{"formula": "CrB-type YGe", "case": "(100) facet, 8.6 Å film", "xc": "PBE", "electron work function [eV]": 3.78}
{"formula": "Fe2Pt3Ni", "sg": "P2/m", "case": "(001) surface, 6.6 Å film", "xc": "PBE", "electron work function [eV]": 5.10}
{"formula": "Mo3TlTe3", "sg": "P6_3/m", "case": "(0001) facet, 6.9 Å film", "xc": "PBE", "electron work function [eV]": 4.31}
{"formula": "La2NiSi3", "sg": "P-6m2", "case": "(11-20) facet, 8.1 Å film", "xc": "PBE", "electron work function [eV]": 3.58}